Computed values

Formula; System; Functional; Remark; Result
bare m-HfO2(001) surface; "surface Hf atom (bonded to 6 O, and to Cl of the adsorbate; 1.0 Å below the adsorbate-free surface's top heavy atom) beside reacted MoO2Cl2 (split into ClMoO2 (on Hf and O) and Cl (on Hf)), at a coverage of 0.95/nm²"; r2SCAN ΔSCF on r2SCAN+rVV10 geometries; "its lab check passed, but had no case like this; the surface is metastable, as it has a lower form; other products may be lower; less sure for a transition metal in a compound"; "binding energy offset of the hafnium 4f7/2 photoemission peak from the substrate's own peak -0.10 eV; Hf 4f7/2 initial-state shift vs. the substrate line -0.18 eV; Hf 4f7/2 core-level shift from the substrate line (final-state part only) 0.08 eV"
amorphous SiO2 surface with OH at an areal density of 4.1 nm⁻²; Hf atom (bonded to 4 Cl, and to 2 O of the surface) of intact adsorbed HfCl4, at a coverage of 0.69/nm²; r2SCAN ΔSCF on r2SCAN+rVV10 geometries; "not checked against measurements; one small patch, and a learned potential made the glass; the surface is metastable, as it has a lower form; less sure for a transition metal in a compound"; "Hf 4f7/2 core-level shift with respect to Hf bound to 4 Cl atoms in gaseous HfCl4 -1.27 eV; Hf 4f7/2 BE shift, initial-state part (reference: Hf bonded to 4 Cl in gas-phase HfCl4) -0.53 eV; final-state contribution to the Hf 4f7/2 core-level shift relative to Hf bonded to 4 Cl in gas-phase HfCl4 -0.74 eV"